compound	space group	functional	remark	result
monoclinic LaMg2MnGaP4	P21/c	r²SCAN+rVV10	-	mass density 3.51 g cm⁻³; atomization energy per atom 3.98 eV/atom
B19 WIr	Pmma	DFT-r2SCAN	-	elastic shear modulus 197 GPa; Young's modulus (Y) 499 GPa
Cu3GaO6	Ibca	r²SCAN+U	-	net spin moment 0.00 μB/atom
trigonal W3Re2B4C3	P3m1	DFT-r2SCAN	-	elastic shear modulus 298.8 GPa; Young's modulus (Y) 710 GPa
orthorhombic LiYZrON2	Imm2	r²SCAN+rVV10	-	formation energy -2.20 eV/atom
orthorhombic SrZr2O5	Pna21	DFT-r2SCAN	-	formation energy -3.45 eV/atom
CaLaTiNbO6	Cc	DFT-r2SCAN	-	formation energy -3.28 eV/atom
monoclinic Na2RuTaO6	P21/c	DFT-HSE06	-	calculated lowest direct bandgap 1.86 eV
triclinic Y3NiHfN5	P-1	DFT-r2SCAN	the magnetic order is undecided	largest local moment 0.11 Bohr magnetons; magnetization 0.01 T; magnitude of the spin polarisation of the Fermi-level density of states 40 %; energy by which FM order is favored over the best competing order 3 meV per magnetic atom
triclinic RhInSb2	P1	r²SCAN+rVV10	-	net spin moment 0.00 μB/atom
orthorhombic YMgAsSe	Pmmn	r²SCAN+rVV10	-	elastic shear modulus 46 GPa; Young's modulus (Y) 114 GPa
Zr6Ni18CuAl14	Pm-3	DFT-r2SCAN	-	mass density 6.49 g cm⁻³; ΔE vs. competing phases 72 meV per atom; atomization energy per atom 4.99 eV/atom; density of states at the Fermi level 0.54 per eV per atom